Computed values

## Nb2P4O15 (No. 4)
DFT (r2SCAN) results
maximum polar LO phonon wavenumber: 1317 cm⁻¹

## TiSc2O5 (No. 36)
DFT (r2SCAN) results
E_hull: 0.0 meV/atom
energy of cohesion: 7.03 eV atom⁻¹
density: 3.62 g/cm^3